| Crystal | Space group | Functional | Result |
|---|---|---|---|
| sodium hexafluorostannate(IV) | I4/m | r2SCAN meta-GGA | electronic contribution to the dielectric constant 1.71 |
| ThOs2Ge2 | I4/mmm | isotropic Eliashberg theory in r2SCAN | superconducting T_c within the isotropic approximation to Eliashberg theory 0.2 K |
| La6ScTl | Fm-3m | PBEsol with the coupling to phonons | Sommerfeld coefficient 32.40 mJ/(mol K²) |
| KPbLaSe3 | Cmcm | r2SCAN meta-GGA | calculated band gap 1.72 eV |